DFT results

With DFT-PBEsol, we obtain for a neutral In vacancy in ordered In0.5Al0.5N in Pmc2_1 (32-atom cell, from the pure elements) (remark: doubtful: it includes the strain energy of another functional's geometry) a defect formation enthalpy ΔH_f of 6.2 eV. Calculations on neutral Se on the S site in Hf1 S1 Se1 in P2_1/m (24-atom cell) with HSE06@PBE yield a calculated maximum gap around the Fermi energy of 1.456 eV and a calculated electronic gap between occupied and empty levels of 1.456 eV. Calculations on ordered In0.5Ga0.5N in P-4m2 with PET-MAD-S 1.6 (machine-learned potential) yield a V/N of 13 Å³/atom. Calculations on a neutral As vacancy (site 3 of 3) in Al1 As1 In1 P1 in P3m1 (36-atom cell) with DFT-HSE06 (remark: doubtful: differences from other cells or methods may come from unequal k-meshes, smearings or other settings) yield a calculated maximum gap around the Fermi energy of 0.393 eV, a total magnetic moment per cell of 1 μ_B and a max. atomic spin moment m_s of 0.077 μ_B.